Calculated properties

formula & system & theory & remark & result \\
\hline
InGaZnO4 (space group R3m) doped with 3.1×10²¹ cm⁻³ Y on 25% of the Zn sites & periodically doped crystal with unmixed Ga and Zn layers, dopants neutral, r2SCAN cell kept as before doping & DFT-r2SCAN & not checked against measurements & average linear lattice expansion if the cell were free to relax 1.484 %; fractional change in the c lattice constant if the supercell were relaxed 2.385 %; relative linear expansion perpendicular to c expected on cell optimization 1.033 %; lattice strain Δa/a_0 normalised by the number of dopant atoms per unit volume 4.84 Å³; calculated lattice-strain component of ΔE_g upon doping -0.195 eV \\
pair of neutral Be and Ba atoms in vacuum & unrestricted formalism, lowest electronic state obtained & scalar-relativistic r²SCAN & - & ⟨S²⟩ at 0.9 Å 2.01; ⟨S²⟩ at 1 Å 2.01; ⟨S²⟩ at 1.1 Å 2.01; ⟨S²⟩ at 1.2 Å 2.02; ⟨S²⟩ at 1.3 Å 2.02; ⟨S²⟩ at 1.4 Å 2.17 \\
low-density amorphous InGaZnO4 (5.53 g/cm³) & O atom (of a hydroxyl; neighbours Ga at 1.94 Å (which has 4 O), Zn at 2.00 Å (4 O), In at 2.34 Å (5 O); H at 1.005 Å; 1.0 Å from the defect) at an O vacancy holding two H (charge +2; as one H on metal and a hydroxyl; the missing O was bonded to 2 In and 1 Zn; nearest metals In at 2.1 Å, In at 2.1 Å, Zn at 2.6 Å, Zn at 3.6 Å and Zn at 3.6 Å) & LAK ΔSCF on r²SCAN geometries & a learned potential made the glass; without the cell's charged background, about 0.2 eV higher per unit of positive charge & ΔBE(O 1s) relative to the O mean in the defect-free film 2.49 eV \\
amorphous In-Ga-Zn oxide (In:Ga:Zn = 1:1:4) & O atom (of a hydroxyl; neighbours Ga at 1.88 Å (which has 4 O), Zn at 2.05 Å (5 O), Zn at 2.24 Å (5 O); H at 1.010 Å; 1.01 Å from the defect) at interstitial H (charge +1; as a hydroxyl; nearest metals Zn at 2.3 Å, Ga at 2.4 Å, Ga at 2.7 Å, Zn at 2.8 Å and Zn at 3.2 Å), 1 eV broadening, energy scale calibrated to ZnO's measured peak & r²SCAN with a full core hole & such values missed their lab check; a learned potential made the glass; includes a lasting rearrangement of the glass & O K-edge absorption threshold (taken at a cross-section of 0.25 Mb) 534.00 eV; E_centroid (O K-edge XAS, 528–548 eV) 539.72 eV; X-ray absorption peak energy E_p (O K edge, 1st of 2 peaks) 538.0 eV; O K-edge absorption peak energy (2nd of 2 peaks) 540.3 eV \\
gas-phase dissociative ionization e⁻ + Mo(NtBu)Cl2 → MoCl2⁺ + NtBu + 2 e⁻ & - & PBE0-D3(BJ)//ωB97X-D3(BJ) & not checked against measurements & thermodynamic energy threshold E_thr at 0 K 13.42 eV \\
tetragonal (P42/nmc) Hf0.25Zr0.75O2 with Gd on 12.5% of the cation sites and compensating vacancies on 3.12% of the O sites & stress-free, one quasi-random Zr21Hf7Gd4O62 cell & DFT-r2SCAN & not checked against measurements; the tetragonal cell is distorted, and is tetragonal only on average & ε_∞ (mean) 4.86 \\
monoclinic hafnium dioxide & Te at the O position (Te_O), O site type: 4 × Hf at mean 2.20 Å, spin polarization 1 μB at q = +3 and 0 μB at q = +2, metastable minimum used for q = +2 & DFT-HSE06 & it has rearranged away from the named sites; one charge is never the lowest (negative U); such values missed their lab check & spectral width of the emission at T = 0 K (e⁻ capture, initial q = +3) 0.55 eV \\
Zn at the coincidence-site interface joining Mo(001) to TiN(001) & ground-state solute site, one solute per 0.79 nm² of interface, lattice-matched at 8:9 surface cells with a 45° twist, TiN strained by -0.7% and -0.7% & DFT-r2SCAN & an idealized interface, with no sites tried inside the TiN & d_min(Zn-Ti) at the Zn solute 2.64 Å; d_min(Zn-Mo) at the Zn solute 2.65 Å; d_min(Zn-N) at the Zn solute 3.42 Å; Bader charge of the zinc solute -0.59 e; atomic volume of the Zn solute (Voronoi) 15.5 Å³ \\
low quartz (silicon dioxide) & defect pair of B at the Si position and C at the O position (B_Si–C_O), charge +1, atom: B with 2 O at 1.33 to 1.34 Å and 1 C at 1.59 Å, part of the defect & HSE06 ΔSCF on r²SCAN geometries & such values missed their lab check, which had only other elements & B 1s core-level shift with respect to B_Si in the -1 charge state 1.93 eV \\
S at the Rh(111)/TiN(001) coincidence interface & on the most open Rh position, 1 solute per 1.00 nm², 16:11 surface-cell ratio, 4.3° in-plane rotation, TiN under 2.4% and -0.8% strain & DFT-r2SCAN & not checked against measurements; an idealized interface, with no sites tried inside the TiN & ΔE_seg (bulk Rh substitutional reference, negative = exothermic segregation) -0.56 eV \\
bare C54-TiSi2(001) & surface Ti atom (bonded to H and 8 Si; 0.1 Å above the adsorbate-free surface's top heavy atom) beside intact adsorbed SiH4, coverage 0.64 per nm² & RPBE ΔSCF on r²SCAN+rVV10 geometries & its lab check passed, but had no case like this; the thin slab distorts; the surface is metastable, as it has a lower form; its calibration, in a metal, may not carry over & Ti 2p3/2 XPS peak position on a Fermi-referenced binding-energy scale calibrated with one measured line 453.94 eV \\
second transition state in the aqueous cleavage of the Sn-O bond of Sn(CH3)(OH)2-OSn(OH)2CH3 (a cluster model of a tin-oxo resist) by HCl & 3 further explicit waters, etchant at 1 mol/L, its parts already together, a path on which the metal first binds the new group; at this point: Sn-O breaks & B3LYP-D4/C-PCM & the vibrations don't confirm a saddle & internuclear distance of the scissile Sn–O bond to the leaving group 3.254 Å; imaginary frequency (absolute value) 24 cm^-1 \\